Simulation summary

hydroxylated α-cristobalite SiO2(101) (4.9 OH/nm², single silanols), etch step (*O)3Si(CH3) + Cl(g) → (*O)3Si(CH2•) + HCl(g) (Cl• taking H), 1.63 nm² supercell
functional: rev-vdW-DF2//r²SCAN+rVV10
remark: r2SCAN+rVV10 missed its lab check on barriers; semilocal DFT tends to lower or remove radicals' barriers; the product is barely a minimum
energy barrier for the back reaction from the adsorbed product complex: -0.04 eV